Calculated properties

crystal	system	functional	remark	smallest bonded Pt–Pt distance [angstrom]	Pt-Pt bond length (max) [angstrom]	substrate–adsorbate bond distance d(Pt–Cl) [angstrom]
bare Pt(111)	surface Pt atom (bonded to 9 Pt, and to Cl of the adsorbate; level with the adsorbate-free surface's top heavy atom; one of 4 alike) beside the adsorbed product of the step HfCl4 → HfCl3* + Cl*, coverage 0.94 per nm²	r2SCAN+rVV10	the program warned about the relaxation's electronic state; the product may have lower forms	2.68	3.00	2.48